At the r2SCAN meta-GGA level, Sn₂SeS₃ (R-3m, #166) shows an enthalpy of mixing ΔH_mix from the Fd-3m end members SnS₂ and SnSe₂ of 2.949 meV atom⁻¹.